First-principles data

According to rev-vdW-DF2, H diffusion along the coincidence interface of Ru(0001) with two sheets of graphene (matched at 13:16 surface cells, rotated by 13.9°, graphene strained by -1% and -1%) (remark: the same calculation in r2SCAN missed its lab check; an idealized interface) has a migration barrier of the interstitial H (along [2-1-10]) of 1.01 eV and a migration barrier of the interstitial H (along [01-10]) of 1.01 eV.

According to DFT (PBEsol), diffusive transport of hydrogen along the Ir(111)/TiN(111) coincidence interface (TiN terminated by N) (domain-matched at 16:13 surface unit cells, 13.9° twist, TiN carrying strains of 0.8% and 0.8%) (remark: the same calculation in r2SCAN missed its lab check; an idealized interface) has a migration barrier of the interstitial H (along [-101]) of 0.97 eV and a migration barrier of the interstitial H (along [1-21]) of 0.97 eV.